With PET-OMAD-S+D3(BJ) (machine-learned potential), we obtain for tetragonal In3GaAl2As6 (P-4m2) a volume per atom of 24.6 Å3/atom.